Simulation summary

Q: What does transition-state theory on r²SCAN+rVV10 give for the reaction O-H* + MoCp2H2 → O-MoH(C5H5)2* + H2 (MoCp2H2 = bis(cyclopentadienyl)dihydridomolybdenum) on amorphous HfO2 with 6.7 OH per nm² (1.19 nm² cell, gas at 10 Pa) (remark: this method missed its lab check on sticking probabilities; one patch of a glass that a learned potential made; with estimated vibrations)?
A: The Arrhenius activation energy of the reaction from the adsorbed state (250 °C) is 2.16 eV, the log10 of the prefactor of the reaction from the adsorbed state in s⁻¹ (250 °C) is 13.5, the log10 of the rate constant of the reaction from the adsorbed state in s⁻¹ (250 °C) is -7.3, the log10 of the reverse rate constant in s⁻¹ (250 °C) is 3.2 and the log10 of the reaction probability per collision (250 °C) is -12.8.